First-principles data

rhombohedral NaRhS₂ (R3̄m) | PET-OMat-S (machine-learned potential) (remark: without LO-TO splitting) | top zone-centre optical mode 343 cm-1
orthorhombic Al₂ZrO₅ (Cmcm), +1% biaxial strain in the (001) plane | DFT-PBEsol | softest optical mode frequency at q = 0 (negative if unstable) 93.14 cm-1 | average high-frequency dielectric constant 3.711 | static refractive index n(0) averaged over directions 1.927